Crystal & Case & Functional & Remark & Bond dissociation energy at 0 K [eV] \\
\hline
the gas-phase dissociation C2F3Cl → CFCl + CF2 & parent molecule: chlorotrifluoroethylene & r²SCAN-D4//ωB97X-D3(BJ) & not checked against measurements & 3.73 \\
the gas-phase dissociation SnF(OH) → SnF + OH & - & CCSD(T)//ωB97X-D3(BJ) & not checked against measurements & 4.17 \\